Q: What does GGA-PBEsol give for Co2NiPt2Cu (I4/mmm)?
A: The energy of mixing ΔE_mix (reference states: Co2Pt3Cu and Co2Ni3Cu, both in space group P4/mmm) is -1.456 meV/atom, the Hill-averaged Poisson ratio is 0.305, the isotropic aggregate VP is 5.131 km s⁻¹, the speed of sound (shear waves, polycrystal) is 2.720 km s⁻¹ and the elastic Debye temperature θD is 392.2 K.